Simulation summary

GGA-PBEsol predicts that tin lead germanide (Sn$_4$PbGe$_3$) (Pm) has a crystallographic density D$_x$ of 6.065 g/cm^3, an average nearest-neighbor distance of 2.620 angstrom, an a-axis lattice constant of 6.313 angstrom, a length of lattice vector b of 4.395 angstrom, a lattice constant c of 8.879 angstrom and a β (conventional cell) of 90.09 deg.

GGA-PBE gives tantalum molybdenum selenide (Ta$_2$MoSe$_8$) (Cmmm) a crystallographic density D$_x$ of 5.500 g/cm^3, an average nearest-neighbor distance of 2.467 angstrom, an a-axis lattice constant of 4.979 angstrom, a length of lattice vector b of 26.50 angstrom, a lattice constant c of 4.988 angstrom and an average distance from the Se site to its first coordination shell of 2.532 angstrom.

GGA-PBEsol gives Ti2W3 (C2/m) a crystallographic density D$_x$ of 13.70 g/cm^3, an average nearest-neighbor distance of 2.718 angstrom, an a-axis lattice constant of 13.05 angstrom, a length of lattice vector b of 4.438 angstrom, a lattice constant c of 2.735 angstrom and a β (conventional cell) of 97.93 deg.

GGA-PBEsol predicts that BAlN$_2$ (P3m1) has a crystallographic density D$_x$ of 3.334 g/cm^3, an average nearest-neighbor distance of 1.649 angstrom, an a-axis lattice constant of 2.846 angstrom, a lattice constant c of 18.69 angstrom and an average distance from the B site to its 4 nearest neighbors of 1.676 angstrom.

GGA-PBEsol gives cobalt aluminide (P2$_1$3) (+0.5% uniaxial strain along [001]) a crystallographic density D$_x$ of 6.065 g/cm^3, an average nearest-neighbor distance of 2.362 angstrom, a shortest Al–X distance (X in the first shell) of 2.362 angstrom, a longest Al bond length in the first coordination shell of 2.822 angstrom and a strain averaged over the two transverse directions of -0.130 %. In experiments on unstrained CoAl (B2, Pm-3m), the density is 6.14 g/cm³ (from lattice parameters).

DFT-LDA gives manganese rhodium nitride (Mn$_3$RhN) (Pm-3m) (remark: doubtful: a missing or small moment may come from starting with too little spin, or none) a crystallographic density D$_x$ of 9.372 g/cm^3, an average nearest-neighbor distance of 1.994 angstrom, an a-axis lattice constant of 3.682 angstrom and an average distance from the Mn site to its 2 nearest neighbors of 1.841 angstrom.

GGA-PBE gives the Pt-Cu-Al compound PtCuAl$_2$ (P4/mmm) a crystallographic density D$_x$ of 9.189 g/cm^3, an average nearest-neighbor distance of 2.631 angstrom, an a-axis lattice constant of 3.126 angstrom, a lattice constant c of 5.781 angstrom and an average distance from the Pt site to its 8 nearest neighbors of 2.660 angstrom.

r²SCAN+D3(BJ) predicts that Ti4S2Se3Te3 (P3m1) has a crystallographic density D$_x$ of 5.243 g/cm^3, an average nearest-neighbor distance of 2.576 angstrom, an a-axis lattice constant of 3.582 angstrom, a lattice constant c of 24.95 angstrom and an average distance from the Ti site to its 6 nearest neighbors of 2.598 angstrom.